{"formula": "CrLi2OBr5", "sg": "No. 8", "xc": "hybrid DFT (HSE06)", "avg. 1NN shell distance (Br site) [angstrom]": 2.579}
{"formula": "Tl2CaBr4", "sg": "No. 12", "xc": "DFT (PBEsol)", "avg. 1NN shell distance (Br site) [angstrom]": 3.092}
{"formula": "IBr", "sg": "P21/c", "xc": "rVV10", "avg. 1NN shell distance (Br site) [angstrom]": 2.800}
{"formula": "SnBr2", "sg": "No. 12", "xc": "r²SCAN+rVV10", "avg. 1NN shell distance (Br site) [angstrom]": 2.963}